DFT results

According to r²SCAN+rVV10, Ti-doped 2H-MoS2 (P63/mmc) with 4.17% of Mo sites substituted (7.7×10²⁰ cm⁻³) (undoped r2SCAN+rVV10 cell shape and volume, layered bulk with periodically placed neutral dopants) (remark: not checked against measurements) has a mean stress-free linear lattice strain of -0.074 %, a c-axis strain εc for an unconstrained cell of -1.029 %, a lattice strain ε⊥c for an unconstrained cell of 0.403 %, a linear lattice strain per unit dopant concentration of -0.97 Å³ and a calculated energy gap change attributable purely to doping-induced lattice strain of -0.062 eV.
According to DFT-r2SCAN, AlSb (F-43m) with S on 6.25% of the Sb sites (1.1×10²¹ cm⁻³) (periodic array of neutral dopants, at the undoped r2SCAN+rVV10 lattice) (remark: not checked against measurements) has a mean stress-free linear lattice strain of -0.606 %, a linear lattice strain per unit dopant concentration of -5.66 Å³ and a calculated energy gap change attributable purely to doping-induced lattice strain of -0.025 eV.
According to DFT-r2SCAN, InP (F-43m) with Al on 3.12% of the In sites (6.1×10²⁰ cm⁻³) (periodic array of neutral dopants, at the undoped r2SCAN+rVV10 lattice) (remark: not checked against measurements) has a mean stress-free linear lattice strain of -0.242 %, a linear lattice strain per unit dopant concentration of -3.95 Å³ and a calculated energy gap change attributable purely to doping-induced lattice strain of 0.042 eV.
According to DFT-r2SCAN, cubic ZnS (F-43m) containing 1.6×10²¹ cm⁻³ substitutional I on S sites (6.25% site fraction) (neutral dopants in a periodic supercell, undoped r2SCAN lattice parameters) (remark: not checked against measurements; rough, as the carriers share unlike valleys) has a mean stress-free linear lattice strain of 1.206 %, a linear lattice strain per unit dopant concentration of 7.56 Å³ and a calculated energy gap change attributable purely to doping-induced lattice strain of -0.168 eV.